DFT results

Formula; Symmetry; Method; Result
GaCsH4; P4_2/nmc, #137; r²SCAN; "electron density of states mass 0.85 m_e; effective density of conduction states at 300 K 2e+19 per cm³; distance to the next conduction band 0.12 eV; hole mass 2.8 m_e; hole density of states mass 6.8 m_e; effective density of valence states at 300 K 4.5e+20 per cm³"
IrK3Rb2O6; C2/m, #12; r²SCAN; "electron density of states mass 15 m_e; effective density of conduction states at 300 K 1.4e+21 per cm³; distance to the next conduction band of its spin 0.34 eV; hole mass 22 m_e; hole density of states mass 19 m_e; effective density of valence states at 300 K 2.1e+21 per cm³"
MoK2Br6; I4/m, #87; r2SCAN+U+rVV10; "electron density of states mass 5.4 m_e; effective density of conduction states at 300 K 3.2e+20 per cm³; distance to the next conduction band of its spin 1.44 eV; hole mass 2.7 m_e; hole density of states mass 3.7 m_e; effective density of valence states at 300 K 1.8e+20 per cm³"
AgLaGeTe3; P2_1/m, #11; r2SCAN+rVV10; "electron density of states mass 0.87 m_e; effective density of conduction states at 300 K 2e+19 per cm³; distance to the next conduction band 0.00 eV; hole mass 0.57 m_e; hole density of states mass 0.81 m_e; effective density of valence states at 300 K 1.8e+19 per cm³"
PaCu2K2Te4; C2/m, #12; r2SCAN+rVV10; "electron density of states mass 1.3 m_e; effective density of conduction states at 300 K 3.6e+19 per cm³; distance to the next conduction band of its spin 0.32 eV; hole density of states mass 21 m_e; effective density of valence states at 300 K 2.3e+21 per cm³; distance to the next valence band of its spin 0.18 eV"
C16H13NO2S; Cc, #9; r2SCAN+rVV10; "electron density of states mass 6.8 m_e; effective density of conduction states at 300 K 4.4e+20 per cm³; distance to the next conduction band 0.00 eV; hole mass 3.0 m_e; hole density of states mass 5.8 m_e; effective density of valence states at 300 K 3.5e+20 per cm³"
GaGeS3; C2/m; r2SCAN+rVV10; "electron density of states mass 0.69 m_e; effective density of conduction states at 300 K 1.5e+19 per cm³; distance to the next conduction band 0.56 eV; hole mass 0.86 m_e; hole density of states mass 1.4 m_e; effective density of valence states at 300 K 4.1e+19 per cm³"
Ca3Mn2Ge3O12; I41/a; r2SCAN+U; "electron density of states mass 11 m_e; effective density of conduction states at 300 K 8.8e+20 per cm³; distance to the next conduction band of its spin 0.00 eV; hole mass 24 m_e; hole density of states mass 14 m_e; effective density of valence states at 300 K 1.3e+21 per cm³"
AlGaMgTeSe3; P1, #1; r2SCAN+rVV10; "electron density of states mass 0.31 m_e; effective density of conduction states at 300 K 4.3e+18 per cm³; distance to the next conduction band 0.49 eV; hole mass 1.3 m_e; hole density of states mass 3.2 m_e; effective density of valence states at 300 K 1.4e+20 per cm³"
PrBi2O4I; P4/mmm; r²SCAN; "electron density of states mass 0.27 m_e; effective density of conduction states at 300 K 3.5e+18 per cm³; distance to the next conduction band 1.63 eV; hole mass 0.87 m_e; hole density of states mass 3.3 m_e; effective density of valence states at 300 K 1.5e+20 per cm³"
BeRb2O2; P2_1/c, #14; r²SCAN; "electron density of states mass 0.42 m_e; effective density of conduction states at 300 K 6.9e+18 per cm³; distance to the next conduction band 1.75 eV; hole mass 8.4 m_e; hole density of states mass 12 m_e; effective density of valence states at 300 K 1e+21 per cm³"
Pa2S5; C2/c; r²SCAN; "electron density of states mass 8.9 m_e; effective density of conduction states at 300 K 6.7e+20 per cm³; distance to the next conduction band 0.00 eV; hole mass 0.36 m_e; hole density of states mass 0.40 m_e; effective density of valence states at 300 K 6.3e+18 per cm³"
HfY3Na3S8; R-3m, #166; r²SCAN; "electron density of states mass 0.74 m_e; effective density of conduction states at 300 K 1.6e+19 per cm³; distance to the next conduction band 0.17 eV; hole mass 1.0 m_e; hole density of states mass 2.4 m_e; effective density of valence states at 300 K 9.3e+19 per cm³"
BaCdNiF6; P-31c; r2SCAN+U; "electron density of states mass 0.40 m_e; effective density of conduction states at 300 K 6.2e+18 per cm³; distance to the next conduction band of its spin 0.81 eV; distance to the conduction bottom of the other spin 0.05 eV; hole density of states mass 30 m_e; effective density of valence states at 300 K 4.1e+21 per cm³"
(NH4)2SrFe(CN)6; P2_1/c, #14; r2SCAN+rVV10; "electron density of states mass 8.3 m_e; effective density of conduction states at 300 K 6e+20 per cm³; distance to the next conduction band 0.00 eV; hole mass 12 m_e; hole density of states mass 13 m_e; effective density of valence states at 300 K 1.2e+21 per cm³"
Ag2Sc2USe6; C2/m; r2SCAN+rVV10; "electron density of states mass 4.9 m_e; effective density of conduction states at 300 K 2.7e+20 per cm³; distance to the next conduction band of its spin 0.16 eV; hole mass 5.4 m_e; hole density of states mass 4.1 m_e; effective density of valence states at 300 K 2.1e+20 per cm³"